- CaNi4Ga8 in I4/mmm, (100) surface: the study of adsorption in BEEF-vdW (on RPBE's structures) BEEF-vdW ensemble spread of the H* binding energy 0.22 eV, BEEF-vdW ensemble spread in ΔE_ads(CO) 0.19 eV, Bayesian error estimate (BEEF-vdW) for the difference in hydrogen and CO adsorption energies 0.34 eV
- Cr3GeC(130) surface in Cmcm, no. 63: the study of adsorption in BEEF-vdW (on RPBE's structures) BEEF-vdW ensemble spread of the H* binding energy 0.08 eV
- VCo(110) surface in Pm-3m, no. 221: the study of adsorption in BEEF-vdW (on RPBE's structures) BEEF-vdW ensemble spread of the H* binding energy 0.10 eV
- Co2Ir in Cmcm, (001) surface, slab: large: the study of adsorption in BEEF-vdW (on RPBE's structures) BEEF-vdW ensemble spread of the H* binding energy 0.08 eV
- HfNi2Si3(114) surface in I4/mmm, no. 139: the study of adsorption in BEEF-vdW (on RPBE's structures) BEEF-vdW ensemble spread of the H* binding energy 0.06 eV
- Zr2TiN(10-14) surface in R-3m, no. 166, slab: large: the study of adsorption in BEEF-vdW (on RPBE's structures) BEEF-vdW ensemble spread of the H* binding energy 0.14 eV
- Ru5Ir7(31-3) surface in Cm, no. 8: the study of adsorption in BEEF-vdW (on RPBE's structures) BEEF-vdW ensemble spread of the H* binding energy 0.09 eV, BEEF-vdW ensemble spread of the S* binding energy 0.23 eV, BEEF-vdW ensemble standard deviation of E_ads(H) − E_ads(S) 0.17 eV
- Cs2Rh3S6(001) surface in C2/m, no. 12: the study of adsorption in BEEF-vdW (on RPBE's structures) BEEF-vdW ensemble spread of the H* binding energy 0.10 eV, BEEF-vdW ensemble spread of the S* binding energy 0.10 eV, BEEF-vdW ensemble standard deviation of E_ads(H) − E_ads(S) 0.08 eV